First-principles data

r²SCAN predicts that a (010) slab of orthorhombic Sc₂Se₃ [Fddd] (5.4 Å slab) has an ionization energy of 5.77 eV.
BLYP gives the (110) surface of Ba2AuCu [Amm2] (9.7 Å film) a work function of 0.91 eV.
DFT-LDA gives a neutral S-site vacancy (V_S) (site 2 of 2) in trigonal BaCu₂GeS₄ [P3₁21] (24-atom supercell, elemental reference states) (remark: doubtful: it includes the strain energy of another functional's geometry) a formation energy of 2.35 eV.
GGA-PBEsol gives a neutral P-site vacancy (V_P) in tetragonal BaPd₄BiP₂ [P4/mmm] (32-atom supercell, elemental reference states) (remark: doubtful) a formation energy of 1.86 eV.
DFT-LDA gives a (110) slab of tetragonal Sc₂IrPt [P4/mmm] (6.8 Å slab) a work function of 3.90 eV.
HSE gives the (11-20) surface of Pb2CdSnTe4 [R3m] (6.7 Å film) an ionization energy of 4.91 eV.
HSE12s predicts that the (100) surface of TaNb2Mo5 [I4/mmm] (6.7 Å film) (remark: doubtful: it includes the strain energy of another functional's geometry) has a surface energy of 3.23 J/m2.
GGA-PBEsol gives Ge-site P (P_Ge) (site 1 of 2) in tetragonal Si₄CGe₃ [P4̄m2] (site fraction 1/12) a density of states within about 0.4 eV of the Fermi level of 0.155 states/eV per atom.
r²SCAN+rVV10+SOC gives a (010) slab of orthorhombic Ti₃Ru [Cmcm] (8.8 Å slab) a work function of 4.27 eV.
GGA-PBEsol gives Sc5Co4Ga [P4/mmm] a bulk modulus of 115 GPa.
BEEF-vdW gives a neutral Nb-site vacancy (V_Nb) (5-fold site) in monoclinic Nb₆Si₅ [C2/c] (44-site supercell, μ_Si at the Si-rich limit) (remark: doubtful: it includes the strain energy of another functional's geometry) a formation energy of 1.46 eV.
r²SCAN predicts that a neutral Y vacancy (site 2 of 2) in Y6As5S [C2/m] (36-atom cell, from the pure elements) has a formation energy of 4.86 eV.